Calculated properties

crystal & symmetry & system & theory & remark & result \\
\hline
HfO2 & Pca21 & N on O's site next to Sr on Hf's site, charge 0, spin 1/2, on the O site with 3 Hf at a mean 2.10 Å, about C1 symmetry, nucleus: N with 1 O at 1.38 Å, 2 Hf at 2.16 to 2.17 Å and 1 Sr at 2.71 Å, part of the defect and with the most spin & hybrid DFT (HSE06) & the electron may be partly the host's own & isotropic ¹⁴N hyperfine coupling a 28.5 MHz; axial ¹⁴N hyperfine coupling b (A∥ = a + 2b) 39.5 MHz; quadrupole coupling eQVzz/h of ¹⁴N -6.72 MHz; field-gradient asymmetry η 0.60; net spin on the atom (in its Voronoi cell) 0.749 electrons; net s spin on the atom (in its PAW sphere) 0.020 electrons \\
gas-phase ligand-exchange reaction SiF$_{4}$ + SiH(CH$_{3}$)$_{3}$ → SiHF$_{3}$ + SiF(CH$_{3}$)$_{3}$ & - & - & PBE0-D3(BJ)//ωB97X-D3(BJ) & not checked against measurements & reaction enthalpy at 298 K -10.2 kJ/mol \\
single cesium adatom on suspended monolayer GaSe without defects & - & - & r2SCAN+rVV10 & this method missed its lab check; may not be converged & energy relative to the free atom (at the transition state for passing through) 3.38 eV; energy relative to bulk Cs (at the transition state for passing through) 4.16 eV \\
AlN & - & Y$_{\mathrm{Al}}$-V$_{\mathrm{N}}$, charge -2, spin 1/2, about Cs symmetry, nucleus: N with 4 Al at 1.88 to 1.90 Å, 6.43 Å from the atom with the most spin, mean of 2 alike & r2SCAN on HSE06 geometries & in a test radical the isotropic part was over 25% off the all-electron value & isotropic ¹⁴N hyperfine coupling a 2.17 MHz; axial ¹⁴N hyperfine coupling b (A∥ = a + 2b) 0.19 MHz \\
TS of the silylation IrCl(CO)$_{3}$(g) + SiH$_{2}$Cl$_{2}$(g) → Ir(SiHCl$_{2}$)(CO)$_{3}$(g) + HCl(g) & - & singlet channel, step 2 out of 2 & ωB97X-D3(BJ) & - & H-Cl distance (bond that the reaction forms) 1.48 Å; H-Cl Mayer bond order (bond that the reaction forms) 0.57 \\
bare (0001)-oriented slab of hexagonal La$_{2}$O$_{3}$ & - & Si atom (in SiH3; bonded to 3 H, and to 2 La of the surface) of reacted Si2H6 (split into SiH3 (on O) and SiH3 (on La)), adsorbed at a surface density of 0.83 × 10¹⁴ per cm² & r2SCAN ΔSCF on r2SCAN+rVV10 geometries & its lab check passed, but had no case like this; other products may be lower; a little less sure, as it converged slowly & core-level Si 2p3/2 binding energy (from the vacuum level of the adsorbate-free surface, calibrated to one measured line) 103.72 eV \\
V_As–O complex near the interface of Al$_{2}$O$_{3}$ with As-terminated GaAs(001) & - & interface 1 (Al$_{2}$O$_{3}$ on the upper As-terminated GaAs(001) face), 0.7 Å into the GaAs & hybrid DFT (HSE06) & one site in one model; a metastable level; the glass itself may hold the carrier; this method missed its lab check & transition level above valence band of GaAs (+1/0) 0.84 eV \\
4-atom Zn cluster on the Rh(111) surface & - & before reaction with the surface & RPBE & the same calculation in r2SCAN+rVV10 missed its lab check; a larger cell may hold a lower, longer shape & energy of the heaped or upright form less the flat-lying form 0.86 eV \\
amorphous In-Ga-Zn oxide (In:Ga:Zn = 3:2:1) & - & In atom (bonded to 5 O at 2.10 to 2.17 Å), defect-free, quenched sample 4 & LAK on r2SCAN geometries & such values missed their lab check, which had only other elements; a learned potential made the glass & quadrupole coupling C_Q of ¹¹⁵In 246 MHz \\
cubic diamond (C) & - & Cl$_{\mathrm{C}}$, total magnetic moment 1 μB for q = +2 and 2 μB for q = +1 & HISS & the spin is unsure; this method missed its lab check & transition level above valence band (+2/+1) 1.48 eV; transition level below conduction band (+2/+1) 4.54 eV \\
clean TiN(100) & - & surface Ti atom (bonded to 5 N, and to Cl of the adsorbate; 0.1 Å below the adsorbate-free surface's top heavy atom; one of 3 alike) beside the adsorbed product of the step ZrCl4 → ZrCl3* + Cl*, adsorbed at a surface density of 0.86 × 10¹⁴ per cm² & r2SCAN ΔSCF on r2SCAN+rVV10 geometries & its lab check passed, but had no case like this; the product may have lower forms & core-level Ti 2p3/2 binding-energy shift (relative to the substrate's own line) 0.07 eV; initial-state part of the Ti 2p3/2 shift (relative to the substrate's own line) 0.15 eV; final-state (screening) part of the Ti 2p3/2 shift (relative to the substrate's own line) -0.08 eV \\
AlI$_{3}$* → AlI$_{2}$* + I* on the Al-terminated Al$_{3}$Ti(110) surface with 3.6 CH$_{3}$CH(CH$_{3}$)O/nm² preadsorbed & - & 1.4 nm² surface supercell & rev-vdW-DF2 & this method missed its lab check on clean surfaces' barriers; the layer rearranges into a higher form than its reference, and a lower one may exist; an adsorbed state may be short-lived; it may split as it lands; the saddle has no imaginary mode on a rigid slab & activation barrier from the adsorbed reactant 0.00 eV \\